rev-vdW-DF2//r²SCAN+rVV10 run on α-cristobalite SiO2(101) with 4.9 single silanols per nm², etch step (*O)3Si(CH3) + H(g) → (*O)3Si(CH2•) + H2(g) (H• taking H), 1.63 nm² cell (remark: not checked against measurements) finished: adsorption energy before reaction (negative if bound) = -0.09 eV, reaction energy (from the separated reactants to the separated products) = -0.10 eV, reaction energy (from the separated reactants to the adsorbed products, before desorption) = -0.17 eV, desorption energy of the gaseous product = 0.06 eV
HSE06-D3(BJ)//r²SCAN+rVV10 run on clean Si(111)-2×2 with adatoms, reaction SiH3Cl(g) → SiH3* + Cl* (dissociative adsorption; SiH3 goes to the Si rest atom and Cl to the Si adatom) at an adatom and the nearest rest atom (bare Si and bare Si), computational cell spanning 1.54 nm^2 (remark: not checked against measurements) finished: adsorption energy before reaction (negative if bound) = -0.48 eV, reaction energy (from the separated reactants to the product) = -2.35 eV
ωB97M-V//r²SCAN+rVV10 run on Cl-covered Ge(001)-2×1, reaction P(SiH3)3(g) + Cl* → P(SiH3)2* + SiH3Cl(g) (exchange with a surface group; the two bonds swap partners) at a surface Ge atom, 2.56 nm² simulation cell (remark: not checked against measurements) finished: adsorption energy before reaction (negative if bound) = -0.51 eV, reaction energy (from the separated reactants to the separated products) = -0.58 eV, reaction energy (from the separated reactants to the adsorbed products, before desorption) = -0.84 eV, desorption energy of the gaseous product = 0.25 eV
r²SCAN+rVV10 run on hydroxylated Y2O3 (bixbyite) (111), 3.1 bridging OH/nm^2, reaction O-H* + SiMe3(NMe2) → O-SiMe3* + HNMe2 (first ligand exchange), 1.94 nm² simulation cell (remark: not checked against measurements) finished: adsorption energy before reaction (negative if bound) = -0.84 eV, reaction energy (from the separated reactants to the separated products) = -1.12 eV, reaction energy (from the separated reactants to the adsorbed products, before desorption) = -2.10 eV, desorption energy of the gaseous product = 0.98 eV
HSE06-D3(BJ)//r²SCAN+rVV10 with a ωB97M-V cluster correction run on otherwise H-covered Si0.5Ge0.5(001)-2×1, strained to the lattice of Si (−2.0%), reaction SiHCl3(g) → SiHCl2* + Cl* (dissociative adsorption) at the two atoms of one dimer (bare Ge and bare Ge), 2.36 nm² cell (remark: not checked against measurements; one random arrangement of the alloy) finished: adsorption energy before reaction (negative if bound) = -0.59 eV, reaction energy (from the separated reactants to the product) = -1.75 eV
HSE06-D3(BJ)//r²SCAN+rVV10 with a ωB97M-V cluster correction run on 4H-SiC(000-1) covered with H, reaction SiCl2(g) + H* → SiHCl2* (insertion in a surface bond) at a surface C atom, 0.98 nm² simulation cell (remark: not checked against measurements) finished: adsorption energy before reaction (negative if bound) = -0.43 eV, reaction energy (from the separated reactants to the product) = -2.09 eV
RPBE//r²SCAN+rVV10 run on AlN(000-1) with adsorbed H, reaction Mg(C5H5)2(g) + H* → MgC5H5* + C5H6(g) (exchange with a surface group; the molecule's C atom bonds to the surface group's H atom, and the rest of the molecule stays on the surface) at a surface N atom, H coverage of 3/4 monolayer, surface supercell of 1.00 nm² (remark: not checked against measurements) finished: adsorption energy before reaction (negative if bound) = 0.57 eV, reaction energy (from the separated reactants to the separated products) = 0.27 eV, reaction energy (from the separated reactants to the adsorbed products, before desorption) = 1.65 eV
RPBE//r²SCAN+rVV10 run on Ru(0001) clean surface, reaction MoO2Cl2 → MoOCl2* + O* (dissociative adsorption), 1.01 nm² simulation cell (remark: not checked against measurements) finished: adsorption energy before reaction (negative if bound) = -1.13 eV, reaction energy (from the separated reactants to the product, at the best site found) = -1.23 eV
r²SCAN+rVV10 run on bare Rh(111), reaction WCl5 → WCl4* + Cl* (dissociative adsorption), 0.99 nm² cell (remark: not checked against measurements; r2SCAN+rVV10's magnetism here may be an artefact) finished: adsorption energy before reaction (negative if bound) = -4.58 eV, reaction energy (from the separated reactants to the product) = -4.78 eV, reaction energy (from the separated reactants to the product, at the best site found) = -4.99 eV
rev-vdW-DF2//r²SCAN+rVV10 run on otherwise unpassivated GaN(11-20) surface, reaction NH3(g) + H* → NH2* + H2(g) (exchange with a surface group; the molecule's H atom bonds to the surface group's H atom, and the rest of the molecule stays on the surface) at a surface Ga atom, 1.14 nm² simulation cell (remark: not checked against measurements) finished: adsorption energy before reaction (negative if bound) = -1.76 eV, reaction energy (from the separated reactants to the separated products) = -0.13 eV, reaction energy (from the separated reactants to the adsorbed products, before desorption) = -0.15 eV, desorption energy of the gaseous product = 0.01 eV
r²SCAN+rVV10 run on clean m-ZrO2(-111), etch step *Zr + *OH + HBr(g) → *Zr-Br + H2O(g) (HBr turning OH into H2O; once the site has reacted with 1 HBr), in-plane supercell area: 1.33 nm2 (remark: not checked against measurements) finished: adsorption energy before reaction (negative if bound) = -0.44 eV, reaction energy (from the separated reactants to the separated products) = -0.33 eV, reaction energy (from the separated reactants to the adsorbed products, before desorption) = -0.87 eV, desorption energy of the gaseous product = 0.54 eV
RPBE//r²SCAN+rVV10 run on α-Al2O3(0001) slab with a fluorinated surface holding 10.2 F per nm², ligand transfer F* + SiCl4 → Cl* + SiFCl3, which hands Cl to a top Al atom (originally bonded to 2 O and 2 F), in-plane supercell area: 1.37 nm2 (remark: not checked against measurements; the starting site has a lower form) finished: adsorption energy before reaction (negative if bound) = 0.46 eV, reaction energy (from the separated reactants to the separated products) = -0.21 eV, reaction energy (from the separated reactants to the adsorbed products, before desorption) = 0.12 eV, desorption energy of the gaseous product = -0.33 eV
ωB97M-V//r²SCAN+rVV10 run on monoclinic HfO2(-111) with hydroxyl coverages of 2.3 OH/nm² (terminal) and 2.3 OH/nm² (bridging), reaction O-H* + Zr(NMe2)4 → O-Zr(NMe2)3* + HNMe2 (first ligand exchange), 1.31 nm² simulation cell (remark: not checked against measurements) finished: adsorption energy before reaction (negative if bound) = -3.41 eV, reaction energy (from the separated reactants to the separated products) = -3.75 eV, reaction energy (from the separated reactants to the adsorbed products, before desorption) = -3.72 eV
r²SCAN+rVV10 run on β-Si3N4(0001) surface with 6.0 NH2/nm² and 6.0 NH/nm², reaction N-SiH2(NEt2)* + N → N-SiH(NEt2)* + NH (hydrogen abstraction by a radical; following N-H* + SiH2(NEt2)2 → N-SiH2(NEt2)* + HNEt2; the grafted Si is bonded to one NH of the surface), computational cell spanning 1.50 nm^2 (remark: not checked against measurements; no other adsorption site was searched) finished: adsorption energy before reaction (negative if bound) = -0.11 eV
rev-vdW-DF2//r²SCAN+rVV10 run on α-AlF3(01-12) at its sixfold site, ligand transfer F* + CCl4 → Cl* + CFCl3, which hands Cl to a top Al atom (originally bonded to 6 F), 1.92 nm² cell (remark: not checked against measurements) finished: adsorption energy before reaction (negative if bound) = -0.51 eV, reaction energy (from the separated reactants to the separated products) = 0.18 eV, reaction energy (from the separated reactants to the adsorbed products, before desorption) = -0.40 eV, desorption energy of the gaseous product = 0.58 eV